We ran r²SCAN+SOC on hole carriers in Nb2SrBa3O9 (P6_3/mmc) and found that its S at carrier concentration 1e+18 cm⁻³ and T = 300 K is 643 μV K⁻¹, its S at carrier concentration 1e+19 cm⁻³ and T = 300 K is 445 μV K⁻¹, its S at carrier concentration 1e+20 cm⁻³ and T = 300 K is 248 μV K⁻¹ and its S at carrier concentration 1e+21 cm⁻³ and T = 300 K is 71 μV K⁻¹.

When holes in Y3Rh9Sn3Si2 (P-62m) is calculated with HSE06+SOC, the S at carrier concentration 1e+18 cm⁻³ and T = 300 K is -5 μV K⁻¹, the S at carrier concentration 1e+19 cm⁻³ and T = 300 K is -5 μV K⁻¹, the S at carrier concentration 1e+20 cm⁻³ and T = 300 K is -4 μV K⁻¹ and the S at carrier concentration 1e+21 cm⁻³ and T = 300 K is 2 μV K⁻¹.

When holes in Ag2GeTe2Se (Cmc21) is calculated with r²SCAN+SOC (remark: The undoped crystal's own electrons and holes change the coefficient by 10 μV/K or more up to 10¹⁸ per cm³ at 300 K, up to 10¹⁹ at 600 K and up to 10²⁰ at 900 K, and the second set's often at heavier doping and lower temperature too. Those values, of which some even have their sign reversed, hang on the gap, and on giving electrons and holes the same relaxation time. r2SCAN usually makes a gap too narrow. HSE06 gives these bands a gap of 0.53 eV), the S at carrier concentration 1e+18 cm⁻³ and T = 300 K is 207 μV K⁻¹, the S at carrier concentration 1e+19 cm⁻³ and T = 300 K is 372 μV K⁻¹, the S at carrier concentration 1e+20 cm⁻³ and T = 300 K is 190 μV K⁻¹ and the S at carrier concentration 1e+21 cm⁻³ and T = 300 K is 44 μV K⁻¹.

When n-type carriers in C6H6AgBF4N4 (Pc) is calculated with HSE06+SOC, the S at carrier concentration 1e+18 cm⁻³ and T = 300 K is -688 μV K⁻¹, the S at carrier concentration 1e+19 cm⁻³ and T = 300 K is -489 μV K⁻¹, the S at carrier concentration 1e+20 cm⁻³ and T = 300 K is -290 μV K⁻¹ and the S at carrier concentration 1e+21 cm⁻³ and T = 300 K is -86 μV K⁻¹.